DFT results

MoSi2-type Ti₂Pd (space group I4/mmm), +1.5% biaxial strain in the (110) plane | PBEsol | lowest optical phonon frequency at Γ (imaginary shown as negative) 144.7 cm-1
ordered Ga₁.₅Al₁.₅NSb₂ (space group P3m1) | PET-MAD-S 1.6 (machine-learned potential) | lowest optical phonon frequency at Γ (imaginary shown as negative) 11.64 cm-1
ordered Rb₀.₅K₀.₅O₃ (space group C2/m) | r2SCAN | lowest optical phonon frequency at Γ (imaginary shown as negative) 45.57 cm-1
Zr₂CSn MAX phase | PBEsol | lowest optical phonon frequency at Γ (imaginary shown as negative) 68.33 cm-1